We ran DFT (r2SCAN) on Ga5Al3Sb6As2 [Cm] (remark: doubtful) and found that its electron effective mass m* is 0.06 m₀.

When YLuSc$_2$O$_6$ [P-3m1] is calculated with CAM-B3LYP, the calculated smallest direct gap is 8.094 eV.

When MgLuCu$_2$ [P4/mmm] is calculated with hybrid DFT (HSE06), the cell volume per atom is 18.1 Å³ per atom.

When Ga$_2$Al$_4$N$_3$P$_3$ [Cm] (+2% biaxial strain in the (100) plane) is calculated with hybrid DFT (HSE06), the calculated smallest direct gap is 1.287 eV, the strain-induced change in total energy is 9.445 meV/atom and the average in-plane stress (tensile positive) is 4.950 GPa.

When YGaB$_2$O$_6$ [R-3] is calculated with mBEEF, the cell volume per atom is 10.2 Å³ per atom.

When Li$_2$BiSbS$_2$Cl$_4$ [Amm2] is calculated with r2SCAN+D3(BJ) (remark: doubtful: two programs disagree under rev-vdW-DF2), the cell volume per atom is 21.4 Å³ per atom.

When Pb$_2$CdS$_3$ [I4/mmm] is calculated with SevenNet-0 (machine-learned potential) (remark: without LO-TO splitting), the ω$_{max}$(Γ) is 241 1/cm.

We ran evGW@r2SCAN on In4Al2P3Sb2As [R3] (-2.25% biaxial strain in the (10-10) plane, other dimensions held) and found that its calculated smallest direct gap is 0.618 eV.

When Eu$_3$SnZnTe$_5$ [R3m] (+3% biaxial strain in the (0001) plane, other dimensions held) is calculated with hybrid DFT (HSE06), the largest on-site spin moment is 6.979 μ_B.

When TaRhCu4 [F-43m] is calculated with r2SCAN-L, the cell volume per atom is 12.8 Å³ per atom.

We ran GAM on ScGa$_2$ [Cmcm] (remark: doubtful: it relaxed to a cell whose proportions differ from the given one's by over 8%) and found that its average DOS within approximately ±0.2 eV of the Fermi level is 0.624 states/eV per atom.

When C12H12N2Se2 [P-1] is calculated with DFT-LDA, the calculated smallest direct gap is 1.864 eV.

When TiSeS4 [P2/m] (-3.6% biaxial strain in the (100) plane, other dimensions held) is calculated with DFT (r2SCAN), the calculated energy band gap is 0.59 eV.

We ran DFT (r2SCAN) on TaCoSi [R-3m] and found that its volumetric mass density is 9.841 g/cm^3, its mean NN distance is 2.404 Å, its unit cell dimension a is 3.852 Å, its lattice constant c is 21.11 Å and its average distance from the Ta site to its 10 nearest neighbors is 2.729 Å.

When NpRh$_2$Ge$_2$ [I4/mmm] is calculated with optB86b-vdW, the magnetization M is 0.83 Bohr magnetons per atom.

When LuCuO3 [R-3c] is calculated with DFT (r2SCAN), the volumetric mass density is 9.136 g/cm^3, the mean NN distance is 1.988 Å, the unit cell dimension a is 5.403 Å, the lattice constant c is 12.36 Å and the average distance from the Lu site to its 9 nearest neighbors is 2.486 Å.